Computed values

compound & space group & theory & result \\
\hline
Cs$_2$PbI$_4$ & C2/m, No. 12 & r2SCAN+rVV10 & volume 47 Å³/atom \\
GdYPI2 & P3m1 & r2SCAN+rVV10 & nearest neighbours (Y–P) 2.79 Å; nearest neighbours (Gd–P) 2.82 Å; nearest neighbours (Y–I) 3.12 Å; nearest neighbours (Gd–I) 3.14 Å \\
Pt$_{15}$AlSn$_4$ & P4/mmm, No. 123 & DFT-r2SCAN & reflectance (450 nm) 61 %; reflectance (550 nm) 63 %; reflectance (633 nm) 62 %; reflectance (650 nm) 61 % \\
Y$_6$Co$_2$Zn & Immm, No. 71 & DFT-r2SCAN & electrons per atom (filled shells, Y 4d) 2.2; band centre from the Fermi level (filled shells, Y 4d) -1.36 eV; electrons per atom (filled shells, Co 3d) 7.9; band centre from the Fermi level (filled shells, Co 3d) -1.93 eV; electrons per atom (filled shells, Zn 3d) 9.9; band centre from the Fermi level (filled shells, Zn 3d) -6.86 eV \\
Rb$_2$NaGeBr$_5$ & Cmc2$_1$, No. 36 & r2SCAN+rVV10 & energy above hull 57 meV/atom; cohesive energy 3.03 eV/atom; density 3.72 g/cm³ \\
TaNb$_6$Pd & I4/mmm, No. 139 & DFT-r2SCAN & colour CIELAB (L*) 86; colour CIELAB (a*) -2; colour CIELAB (b*) 5; colour CIELAB (C*) 6 \\
Sr$_2$CaPd & Cmcm, No. 63 & DFT-r2SCAN & plasma frequency 2.19 eV; rms Fermi velocity 3.77 ×10⁵ m/s; resistivity times mean free path 41.9 ×10⁻¹⁶ Ω m²; lowest plasma frequency 1.69 eV; highest plasma frequency 2.54 eV; resistivity times mean free path along best axis 33.6 ×10⁻¹⁶ Ω m² \\
KHg(SO4)2 & P-3 & DFT-HSE06 & sizes of the largest moments within atomic spheres (O) 0.12 μB; sizes of the largest moments within atomic spheres (Hg) 0.10 μB \\